Calculated properties

Formula & System & Method & HOMO energy [eV] & LUMO energy (may be a diffuse state) [eV] & Continuum solvation energy [kJ/mol] & Dipole moment [D] \\
\hline
aqueous [Ru(C2H3O2)(OH)3(H2O)2] & octahedral, triplet, ligand bound by 1 carboxyl O; ligand, in any protonation state: acetate & ωB97M-V/SMD//B3LYP-D4 with no outer waters & -9.700 & -1.152 & -120.6 & 6.75 \\